compound & system & theory & remark & result \\
\hline
w-GaN:B with B at 8.33% of cation sites & film orientation (0001), biaxial strain -2%, one Ga44B4N48 SQS, switching path: uniform, via layered hexagonal & r2SCAN+rVV10 & - & spontaneous polarisation along c, taken as half the switched charge 146.4 μC cm⁻²; mean anion displacement relative to the cations 1.314 Å; Z* of an anion averaged over its travel -2.91 e \\
w-GaN:Gd with Gd at 8.33% of cation sites & film orientation (0001), biaxial strain -1%, one Ga44Gd4N48 SQS, switching path: uniform, via layered hexagonal & DFT (r2SCAN) & - & spontaneous polarisation along c, taken as half the switched charge 130.8 μC cm⁻² \\
w-ZnO:Mg with Mg at 66.7% of cation sites & film orientation (0001), biaxial strain -3%, one Mg32Zn16O48 SQS, switching path: uniform, via layered hexagonal & DFT-LDA & - & spontaneous polarisation along c, taken as half the switched charge 94.3 μC cm⁻² \\
w-Al0.75Sc0.25N:Y with Y at 8.33% of cation sites & σ = 0, Al32Sc12Y4N48 SQS (one configuration), homogeneous P reversal, wurtzite → h-BN-like → inverted wurtzite & DFT (PBEsol) & - & spontaneous polarisation along c, taken as half the switched charge 107.0 μC cm⁻² \\
w-Al0.75Sc0.25N:Ga with Ga at 16.7% of cation sites & σ = 0, Al28Sc12Ga8N48 SQS (one configuration), homogeneous P reversal, wurtzite → h-BN-like → inverted wurtzite & DFT (r2SCAN) & - & spontaneous polarisation along c, taken as half the switched charge 119.3 μC cm⁻² \\
w-Al0.83Sc0.17N:Ga with Ga at 33.3% of cation sites & σ = 0, Al24Ga16Sc8N48 SQS (one configuration), homogeneous P reversal, wurtzite → h-BN-like → inverted wurtzite & DFT-LDA & - & spontaneous polarisation along c, taken as half the switched charge 127.4 μC cm⁻² \\
polar orthorhombic Hf0.5Zr0.5O2 (space group Pca2₁) & uniform switching with polar-spacer interchange, (111) film, ε_biax = +1%, one quasirandom Hf16Zr16O64 cell & DFT (PBEsol) & not checked against measurements & spontaneous polarisation along c, taken as half the switched charge 52.1 μC cm⁻² \\
w-Al0.67Sc0.33N:B with B at 16.7% of cation sites & film orientation (0001), biaxial strain 0%, one Al24Sc16B8N48 SQS, switching path: uniform, via layered hexagonal & DFT-LDA & - & spontaneous polarisation along c, taken as half the switched charge 99.0 μC cm⁻² \\